First-principles data

| crystal | space group | method | polar optical phonon (POP) fraction of intrinsic hole scattering at 600 K [%] | ratio of the maximum p-type power factor along the best axis to the worst-axis power factor at the same carrier concentration (AMSET, 600 K) | maximum p-type power factor along the best axis at 600 K from AMSET [μW/(cm K²)] | p-type conductivity at p = 10¹⁹ cm⁻³ and 600 K (AMSET) [S/cm] | hole drift mobility μ computed using AMSET at a carrier density of 10¹⁹ cm⁻³ and 600 K [cm2/V·s] |
|---|---|---|---|---|---|---|---|
| Li2SnSe3 | Cc | AMSET without the carriers' screening of phonons (r2SCAN's bands fitted to HSE06's, with spin-orbit coupling) | 93 | 2.5 | 4.5 | 6 | 4 |
| Sr2SeS | R-3m | AMSET without the carriers' screening of phonons (r2SCAN's bands fitted to HSE06's, with spin-orbit coupling) | 98 | 1.5 | 3.5 | 6 | 4 |
| CsKTe | P4/nmm | AMSET without the carriers' screening of phonons (r2SCAN's bands fitted to HSE06's, with spin-orbit coupling) | 98 | 11.3 | 1.3 | 2 | 1 |
| Rb2HgSnTe4 | I-42m | AMSET without the carriers' screening of phonons (r2SCAN's bands fitted to HSE06's, with spin-orbit coupling) | 98 | 1.7 | 7.6 | 8 | 5 |